First-principles data

According to PBEsol, a (110) surface slab of PtAl (about 9 Å thick, with gallium in place of the outermost aluminum) has a density of states within about 0.2 eV of the Fermi energy of 0.441 states/eV per atom.